DFT results

Compound & Space group & System & Functional & Surface energy [J/m²] \\
\hline
Ga2Ti2Mg(100) surface & P4/mbm & 10.4 Å thick film & PET-MAD-S 1.6 (machine-learned potential) & 1.81 \\